Simulation summary

With r2SCAN on r2SCAN+rVV10 geometries, we obtain for a surface Ti atom (bonded to 5 N, and to O of the adsorbate; 0.1 Å below the adsorbate-free surface's top heavy atom; one of 4 alike) beside intact adsorbed Hf(OMe)4 on bare (100) face of TiN (coverage 0.86 per nm²) a Ti Bader charge (ground state) of 1.84 e and a Ti Bader charge (core-hole state, incl. hole charge) of 1.47 e.